DFT results

Calculations on Al(CF3)Cl⁺(g) dissociating from its rearranged geometry to Al(CF3)⁺(g) and Cl(g) with ωB97M-V//ωB97X-D3(BJ) (remark: not checked against measurements) yield an energy change on dissociation at 0 K of 5.54 eV.

Calculations on the gas-phase dissociation ZrCl3(OSiH3)⁻ → ZrCl3⁻ + SiH3O with ωB97M-V//ωB97X-D3(BJ) (remark: not checked against measurements; a ground state's spin is unsure) yield an energy change on dissociation at 0 K of 5.54 eV.

With ωB97M-V//ωB97X-D3(BJ), we obtain for the gas-phase dissociation Al(MeCp)⁺ → Al⁺ + MeCp (remark: not checked against measurements) an energy change on dissociation at 0 K of 2.11 eV.

With ωB97M-V//ωB97X-D3(BJ), we obtain for the gas-phase dissociation MoCp(CO)3⁺ → Mo(CO)3 + Cp⁺ (remark: not checked against measurements) an energy change on dissociation at 0 K of 5.23 eV.

Calculations on the gas-phase dissociation CuEt⁺ → Cu⁺ + C2H5 with ωB97M-V//ωB97X-D3(BJ) (remark: not checked against measurements) yield an energy change on dissociation at 0 K of 1.87 eV.

With ωB97M-V//ωB97X-D3(BJ), we obtain for the gas-phase dissociation NHMe⁻ → CH2=NH + H⁻ (parent molecule: methylaminyl radical) (remark: not checked against measurements) an energy change on dissociation at 0 K of 0.95 eV.

With ωB97M-V//ωB97X-D3(BJ), we obtain for the gas-phase dissociation SbH2Et⁺ → SbH2 + C2H5⁺ (remark: not checked against measurements) an energy change on dissociation at 0 K of 1.74 eV.

With ωB97M-V//ωB97X-D3(BJ), we obtain for the gas-phase dissociation SeH(SiMe3)⁺ → Se(SiMe3) + H⁺ (remark: not checked against measurements) an energy change on dissociation at 0 K of 8.22 eV.

With ωB97M-V//ωB97X-D3(BJ), we obtain for the gas-phase dissociation GaMe2(OMe)⁺ → GaMe(OMe) + CH3⁺ (remark: not checked against measurements) an energy change on dissociation at 0 K of 4.12 eV.

Calculations on RuCl(CO)⁺ formation from gaseous RuCl2(CO)⁺ by neutral loss of Cl with ωB97M-V//ωB97X-D3(BJ) (remark: not checked against measurements; a ground state's spin is unsure) yield an energy change on dissociation at 0 K of 2.58 eV.

Calculations on the gas-phase dissociation GaMe2(NCO)⁺ → GaMe2 + NCO⁺ with ωB97M-V//ωB97X-D3(BJ) (remark: not checked against measurements) yield an energy change on dissociation at 0 K of 6.94 eV.

Calculations on SiClBr⁺ formation from gaseous SiCl2Br⁺ by neutral loss of Cl with ωB97M-V//ωB97X-D3(BJ) (remark: not checked against measurements) yield an energy change on dissociation at 0 K of 4.50 eV.

With ωB97M-V//ωB97X-D3(BJ), we obtain for the gas-phase dissociation (COF)2⁻ → FCO⁻ (much stretched) + FCO (parent molecule: oxalyl fluoride) (remark: not checked against measurements) an energy change on dissociation at 0 K of 2.80 eV.

Calculations on the gas-phase dissociation MoMe2⁻ → MoMe⁻ + CH3 with ωB97M-V//ωB97X-D3(BJ) (remark: not checked against measurements; a ground state's spin is unsure) yield an energy change on dissociation at 0 K of 2.31 eV.

With ωB97M-V//ωB97X-D3(BJ), we obtain for the gas-phase dissociation GaCpMe2⁺ → GaCpMe⁺ + CH3 (remark: not checked against measurements) an energy change on dissociation at 0 K of 0.74 eV.

With ωB97M-V//ωB97X-D3(BJ), we obtain for the gas-phase dissociation PhCN⁺ → C7H4N⁺ (SMILES N#Cc1[c]cccc1) + H (parent molecule: benzonitrile) (remark: not checked against measurements) an energy change on dissociation at 0 K of 4.23 eV.

With ωB97M-V//ωB97X-D3(BJ), we obtain for the gas-phase dissociation Mg(OEt)⁻ → Mg + OEt⁻ (remark: not checked against measurements) an energy change on dissociation at 0 K of 1.93 eV.

Calculations on the gas-phase dissociation InF⁻ → In⁻ + F with ωB97M-V//ωB97X-D3(BJ) (remark: not checked against measurements; an atom's spin-orbit lowering may be too small) yield an energy change on dissociation at 0 K of 5.30 eV.

With ωB97M-V//ωB97X-D3(BJ), we obtain for the Rh(CO)3⁻ + I dissociation channel of isolated RhI(CO)3⁻ (remark: not checked against measurements) an energy change on dissociation at 0 K of 2.15 eV.

Calculations on the gas-phase dissociation GaMe3(C2H4)⁻ → GaMe2(C2H4) + CH3⁻ with ωB97M-V//ωB97X-D3(BJ) (remark: not checked against measurements) yield an energy change on dissociation at 0 K of 3.05 eV.

With ωB97M-V//ωB97X-D3(BJ), we obtain for the dissociation of CFClI2⁻ into CClI2 and F⁻ in the gas phase (remark: not checked against measurements) an energy change on dissociation at 0 K of 2.73 eV.

With ωB97M-V//ωB97X-D3(BJ), we obtain for the gas-phase dissociation BCl2(acac)⁺ → BCl2⁺ + acac (acac: acetylacetonato) (remark: not checked against measurements) an energy change on dissociation at 0 K of 3.77 eV.

Calculations on the gas-phase dissociation AsH2(OSiMe3)⁺ → AsH2 + OSiMe3⁺ (rearranged) with ωB97M-V//ωB97X-D3(BJ) (remark: not checked against measurements) yield an energy change on dissociation at 0 K of 0.56 eV.

With ωB97M-V//ωB97X-D3(BJ), we obtain for the gas-phase dissociation FeO(OH)2⁺ → Fe(OH)2⁺ + O (remark: not checked against measurements; the double hybrid and the other functionals disagree; a ground state's spin is unsure; spin-contaminated) an energy change on dissociation at 0 K of 1.46 eV.

Calculations on the gas-phase dissociation InCl2(StBu)⁻ → InCl2⁻ + StBu with ωB97M-V//ωB97X-D3(BJ) (remark: not checked against measurements) yield an energy change on dissociation at 0 K of 1.57 eV.

Calculations on the gas-phase dissociation ZnMe(StBu)⁻ → ZnMe + StBu⁻ with ωB97M-V//ωB97X-D3(BJ) (remark: not checked against measurements) yield an energy change on dissociation at 0 K of 1.46 eV.

Calculations on the gas-phase dissociation Ti(NH2)2(NMe2)⁻ → Ti(NH2)(NMe2) + NH2⁻ with ωB97M-V//ωB97X-D3(BJ) (remark: not checked against measurements; a ground state's spin is unsure; spin-contaminated; a structure keeps a stray imaginary mode; the ion is at best metastable) yield an energy change on dissociation at 0 K of 3.36 eV.

With ωB97M-V//ωB97X-D3(BJ), we obtain for the gas-phase dissociation Rh(CO)(PF3)⁺ → Rh(PF3)⁺ + CO (remark: not checked against measurements; unsure, as CCSD(T) disagrees) an energy change on dissociation at 0 K of 1.41 eV.

With ωB97M-V//ωB97X-D3(BJ), we obtain for the gas-phase dissociation Mo(C4H6)(CO)⁻ → Mo(CO)⁻ + 1,3-C4H6 (ligand: butadiene) (remark: not checked against measurements; a ground state's spin is unsure; spin-contaminated) an energy change on dissociation at 0 K of 2.67 eV.

Calculations on TiHF3⁺(g) dissociating from its rearranged geometry to TiF3⁺(g) and H(g) with ωB97M-V//ωB97X-D3(BJ) (remark: not checked against measurements) yield an energy change on dissociation at 0 K of 2.42 eV.

Calculations on the gas-phase dissociation HfCpBr3⁺ → HfCpBr2 + Br⁺ with ωB97M-V//ωB97X-D3(BJ) (remark: not checked against measurements) yield an energy change on dissociation at 0 K of 6.74 eV.

With ωB97M-V//ωB97X-D3(BJ), we obtain for the gas-phase dissociation P(NH2)3⁺ → P(NH2)2 + NH2⁺ (remark: not checked against measurements) an energy change on dissociation at 0 K of 7.12 eV.